First-principles data

Pb$_3$ZrTi$_2$O$_9$ (P4/mmm), at 6 GPa
functional: DFT (PBEsol)
volume per atom: 12.4 Å³ per atom

FeSi (Pm-3m), +0.5% biaxial strain in the (111) plane
functional: DFT-LDA
volume per atom: 10.1 Å³ per atom

Lu$_2$SSe$_2$ (Imm2)
functional: HSE06 hybrid DFT
volume per atom: 27.0 Å³ per atom

Cs$_2$PbHgCl$_6$ (P4/mmm), P4/mmm order with 67% unlike pairs
functional: DFT (PBEsol)
volume per atom: 32.2 Å³ per atom

NiFe3 (R-3m)
functional: MEAM (force field)
volume per atom: 11.6 Å³ per atom

La$_4$N$_2$O$_3$ (C2/m), +0.8% biaxial strain in the (001) plane
functional: HSE06 hybrid DFT
volume per atom: 19.4 Å³ per atom

niobium oxydiiodide (NbOI$_2$) (C2/m)
functional: MACE-MPA-0+D3(BJ) (machine-learned potential)
volume per atom: 27.6 Å³ per atom

Hf$_2$NbMo$_3$ (R$\bar{3}$m), +1% biaxial strain in the (0001) plane
functional: r2SCAN meta-GGA
volume per atom: 18.6 Å³ per atom